Formula  Space group  Case  Method  Remark  Néel point from a fit to magnetic orders with the HSE06 hybrid functional [K]  measured
SrLaFeWO6  P21/m  couplings: orders-hse06, transition: Néel, kelvin: 300  HSE06 fit to orders, Monte Carlo  classical, and 269 K with the quantum factor  113  -
Li2Fe2Ru2O9  P3c1  transition: Néel  HSE06 fit to orders, Monte Carlo  -  546  -
BaCoRuO5  P42/mmc  transition: Néel  HSE06 fit to orders, Monte Carlo  -  185  -
Cu2O(SeO4)  C2/c  transition: Néel  HSE06 fit to orders, Monte Carlo  -  36  -
Cs2NiFeO4  P-1  transition: Néel  HSE06 fit to orders, Monte Carlo  -  826  -
Sr2Fe3PoO6  I-42m  transition: Néel  HSE06 fit to orders, Monte Carlo  -  777  -
α-iron(III) oxide  R-3c  -  HSE06 fit to orders, Monte Carlo  classical, and 1070 K with the quantum factor  764  Néel temperature = 680 °C (hematite, canted antiferromagnet)
infinite-layer CaCuO2  -  couplings: orders-hse06, transition: Néel, kelvin: 300  HSE06 fit to orders, Monte Carlo  classical, and 931 K with the quantum factor  310  -